DFT results

According to LDA, the neutral rubidium vacancy (V(Rb)) in RbK₂I₃ (P3̄m1) (24-atom simulation cell) (remark: doubtful: the moment doesn't fit the electron count, so bands are partly filled on this k-mesh) has a calculated largest spacing between adjacent energy levels near the Fermi level of 3.868 eV and a calculated E_gap (HOMO-LUMO) of 0.000 eV.